DFT results

rev-vdW-DF2 run on Si-terminated hexagonal MoSi2(10-11) with an adsorbed layer of NH, 1.07 nm² cell (remark: the surface itself rearranges; lies above a mixture of thinner and denser layers in rev-vdW-DF2) finished: work function at a coverage of 14.1 per nm² = 3.29 eV, mean Bader charge per adsorbate at 14.1 per nm² = -1.45 e
rev-vdW-DF2 run on an adlayer of PF3 on Si-terminated IrSi(011) (axes b < a < c), 1.57 nm² cell finished: work function at a coverage of 0.6 per nm² = 5.04 eV, mean Bader charge per adsorbate at 0.6 per nm² = 0.02 e, work function at a coverage of 1.3 per nm² = 5.12 eV, mean Bader charge per adsorbate at 1.3 per nm² = 0.03 e, work function at a coverage of 1.9 per nm² = 5.18 eV, mean Bader charge per adsorbate at 1.9 per nm² = 0.03 e
rev-vdW-DF2 run on CH3O* on Rh(211), 1.07 nm² cell finished: work function at a coverage of 7.5 per nm² = 3.73 eV, mean Bader charge per adsorbate at 7.5 per nm² = -0.42 e, work function at a coverage of 8.4 per nm² = 3.75 eV, mean Bader charge per adsorbate at 8.4 per nm² = -0.42 e, work function at a coverage of 9.4 per nm² = 3.71 eV, mean Bader charge per adsorbate at 9.4 per nm² = -0.42 e
r²SCAN run on Ru (space group P6_3/mmc, No. 194), free-standing [2-1-10] nanowire (d = 1.21 nm), 23 atoms per repeat (remark: this method missed its lab check on elements' work functions; magnetic here, unlike the bulk, perhaps spuriously) finished: electron work function = 4.67 eV